DFT (r2SCAN) gives a carbon-for-silicon substitution complexed with an oxygen-for-nitrogen substitution (CSi–ON) in β-Si3N4 (q = -1, 3-fold coordinated N site, host N–Si bond lengths 1.73–1.74 Å) (remark: such values missed their lab check; the frozen core may make Si's shifts 10 to 20% too large) a Si 2p XPS binding energy shift from the pristine host (initial-state approximation, one atom 5.7 Å away from the defect center) of -0.63 eV.
ωB97M-V//ωB97X-D3(BJ) predicts that gaseous Mg(allyl)⁺ (cation of: (allyl)magnesium) has a ground state multiplicity M of 1.
rev-vdW-DF2//r²SCAN+rVV10 predicts that the reaction OH(surface) + HCl(g) → Cl(surface) + H2O(g) on AlN(10-10), with one OH on each top Al and one H on each top N, after replacing 2.2 OH per nm² by Cl (cell area 0.93 nm²) (remark: not checked against measurements; the starting surface has a lower form) has a mean energy of reaction for building up this coverage from zero of -0.14 eV and an average ΔE of reaction over the coverage range from 1.1 per nm² to the present coverage of -0.12 eV.
r²SCAN+rVV10 gives SiH2(NMe2)2 adsorbed on bare Mo(110) (non-dissociative adsorption, θ = 0.89 nm⁻²) a min. d(Si–Mo), adsorbate Si to surface Mo of 2.54 Å, a min. d(N–Mo), adsorbate N to surface Mo of 2.33 Å, a min. d(H–Mo), adsorbate H to surface Mo of 1.82 Å, a largest Si-H bond length change, adsorbed minus free molecule of 0.189 Å, a largest Si-N bond length change, adsorbed minus free molecule of 0.126 Å and a largest C-N bond length change, adsorbed minus free molecule of 0.028 Å.
PBE0-D3(BJ)/SMD//B3LYP-D4 predicts that the cleavage of the Al–O bond by aqueous OH⁻ in the AlF2(H2O)-OAl(OH)2(H2O) cluster model of Al2O3 (3 additional explicit water molecules, 1 M etchant, hydrolysis) (remark: this method missed its lab check; includes the metal's uptake of water; the metal may hold too few waters; forms with a further bridge, which can be much lower, were left out) has a ΔG(separated reactants → reactant complex) at 25 °C of -60.8 kJ/mol, a Gibbs free energy of activation for Al–O bond cleavage at 25 °C relative to the separated reactants of -40.1 kJ/mol and a relative Gibbs energy of the post-reaction complex (25 °C, separated reactants as zero) of -59.8 kJ/mol.
PBEsol + non-self-consistent spin-orbit coupling on rescaled r²SCAN geometries predicts that a substrate-free layer, 1.09 nm thick, parallel to the (110) plane of Ir (Fm-3m, no. 225) (thickness: 8 atomic layers, top-side adsorbate: ordered O at 9.5 atoms/nm², temperature: 300 K, transport direction: [1-10]) (remark: not checked against measurements; for the clean film: a lower magnetic state may have been missed; for the clean film: functionals differ widely on its moments) has a G_bal/G_bal,clean along the same crystal direction of 0.979.
transition-state theory on ωB97M-V//r²SCAN+rVV10 gives the reaction Hf(NEtMe)4 → HfC12H32N4(H)* (in which the surface's O-H bond parts, with what it took from the surface in brackets; Hf(NEtMe)4 = tetrakis(ethylmethylamido)hafnium) at a full inhibitor layer of acetylacetone (enol) (bound by Hacac + OH* → C5H7O2* + H2O; 3.3 per nm²) on amorphous HfO2 with 6.7 OH per nm² (1.19 nm² cell, gas at 10 Pa) (remark: not checked against measurements; crowded by its periodic images; one patch of a glass that a learned potential made; with estimated vibrations) a log10[k(250 °C)/s⁻¹] for the adsorbed precursor state reacting of -2.7.
DFT (r2SCAN) predicts that lanthanum- and titanium-doped Pca2_1 Hf0.5Zr0.5O2 with the two dopants on 6.25% and 3.12% of the cation sites respectively and 1.56% of the O sites vacant for charge compensation (all stresses relaxed to zero, one SQS model Zr15Hf14La2TiO63, homogeneous (not domain-wall) switching with polar and spacer layers swapped) (remark: not checked against measurements) has a ferroelectric switching barrier of 36.9 meV per formula unit, an energy of the switched state relative to the initial state, with the dopant sites unchanged of 1.0 meV per formula unit and a spontaneous polarization P_s (half the switched charge along c) of 45.7 μC/cm2.